Computed values

1. Mg2InSn3 [#65], recoil-free γ-ray resonance absorption by tin-119: r2SCAN mean isomer shift against CaSnO3 or SnO2 2.58 mm/s
2. C3H6NO5PZn [#14]: r2SCAN+rVV10 hole mass (along c) 2.5 m_e, hole mass (along b) 5.0 m_e, hole mass (normal to the bc plane) 46 m_e
3. Ni6Zn5Sn [#65]: r2SCAN plasma frequency 5.52 eV, rms Fermi velocity 6.13 ×10⁵ m/s, resistivity times mean free path 11.2 ×10⁻¹⁶ Ω m², lowest plasma frequency 4.66 eV, highest plasma frequency 6.67 eV, resistivity times mean free path along best axis 8.20 ×10⁻¹⁶ Ω m²
4. FrKTe2 [P-62m]: r2SCAN+rVV10 electrons per atom (filled shells, K 3p) 6.0, band centre from the valence band top (filled shells, K 3p) -14.20 eV, electrons per atom (filled shells, Te 5s) 1.8, band centre from the valence band top (filled shells, Te 5s) -10.18 eV, electrons per atom (filled shells, Te 5p) 4.8, band centre from the valence band top (filled shells, Te 5p) -1.44 eV
5. Rb3AgNi2Cl9 [P-3m1]: HSE06 calculated band gap 0.0 eV
6. Ti2FeRu3Rh2B2 [#10]: r2SCAN formation energy -0.6 eV/atom
7. BaCuIn3 [I4mm]: r2SCAN elastic constant (C11) 89.8 GPa, elastic constant (C12) 16.4 GPa, elastic constant (C13) 39.5 GPa, elastic constant (C33) 74.7 GPa, elastic constant (C44) 34.5 GPa, elastic constant (C66) 27.2 GPa
8. C6H6BrFeNO3S2 [#14]: r2SCAN+rVV10 mean Bader charge (N) -1.29 e, mean Bader charge (H) 0.07 e, mean Bader charge (Fe) 0.97 e, mean Bader charge (C) 0.67 e, mean Bader charge (O) -1.19 e, mean Bader charge (S) -0.01 e